We ran DFT (PBE) on the (110) surface plane of CsTlClBr (P4mm) (thickness t = 10.3 Å) and found that its calculated band-gap energy is 3.15 eV.

When a two-dimensional structure of ordered Sn1.5Ge1.5H (outermost H replaced by F) is calculated with HSE06 hybrid DFT (remark: doubtful: the step to a band edge, which was taken from another method's bands, may not hold here), the calculated band-gap energy is 0.00 eV.

Experimentally, SnSe2 (P-3m1) has a band gap of 1.0 eV (n-type). When a two-dimensional structure of 1T-SnSe2 (2 ML) is calculated with HSE06@PBE, the calculated band-gap energy is 1.25 eV.

Measurements on bulk TiO2 (anatase, I41/amd) find a band gap of 3.2 eV. When the (010) surface of TiO2 (Pnma) (5.6 Å film) is calculated with DFT (PBEsol), the calculated band-gap energy is 3.50 eV.

We ran PBE0@PBE on a two-dimensional structure of ordered GaTe0.25Se0.5S0.25 (P2/m) (layer number N = 1) and found that its calculated band-gap energy is 2.92 eV.

We ran DFT (PBEsol) on a two-dimensional structure of PbSO3 and found that its calculated band-gap energy is 3.76 eV.

We ran r2SCAN meta-GGA on Y2ScAlO6 (R3) and found that its calculated band-gap energy is 5.31 eV.

We ran HSE06@PBE on the (100) surface plane of In2AlP2Sb (Imm2) (thickness t = 6.3 Å) and found that its calculated band-gap energy is 0.73 eV.

When the (001) surface plane of CdSe2O5 (C2/c) (thickness t = 5.2 Å) is calculated with DFT (PBEsol), the calculated band-gap energy is 3.31 eV.

When In3Ga3S2Se4 (Cm) is calculated with PBE0@PBE, the calculated band-gap energy is 1.83 eV.

We ran r2SCAN+rVV10 on Ge2Sb2S5 (P-3m1) and found that its calculated band-gap energy is 0.53 eV.

When Si2N2O (Cmc21) is calculated with HSE06@PBE, the calculated band-gap energy is 6.58 eV.

We ran HSE06 hybrid DFT on the (11-20) surface plane of ordered Ga0.5Al0.5As (P3m1) (thickness t = 6.0 Å) and found that its calculated band-gap energy is 1.48 eV.

We ran SCAN on CsPbI2Br (P4/mmm) and found that its calculated band-gap energy is 1.42 eV.

When Al4C2SO (Pm) is calculated with r2SCAN meta-GGA, the calculated band-gap energy is 0.44 eV.

We ran PBE+D3 on Ba3Zn3P2TeO14 (P321) and found that its calculated band-gap energy is 2.38 eV.

When a two-dimensional structure of BiSbSeTe2 (R3m) (2 ML) is calculated with DFT-LDA, the calculated band-gap energy is 0.36 eV.

In experiments on bulk Ni2B (I4/mcm), the band gap is 0 eV (metallic, no gap). When the (101) surface plane of Ni2B (I4/mcm) (thickness t = 8.0 Å) is calculated with r2SCAN meta-GGA, the calculated band-gap energy is 0.00 eV.

We ran HSE06 hybrid DFT on BaPb2Zr2TiO9 (P3m1) and found that its calculated band-gap energy is 4.00 eV.

When a sheet of TaMoSe4 (Cm) (2 layers) is calculated with r2SCAN+D3(BJ), the calculated band-gap energy is 0.00 eV.

When Y3InGa2N6 (Cm) is calculated with DFT (PBEsol), the calculated band-gap energy is 1.26 eV.

When a slab model of the (100) surface of RuNi (~8 Å slab cut parallel to {111} of the cubic parent structure, with Rh occupying the outermost Ni sites) is calculated with DFT-LDA, the calculated band-gap energy is 0.00 eV.

When MnBi2Se2Te2 (R-3m) is calculated with DFT (PBE), the calculated band-gap energy is 0.48 eV.

When ordered W0.5Mo0.5 (Cmme) is calculated with r2SCAN meta-GGA, the calculated band-gap energy is 0.00 eV.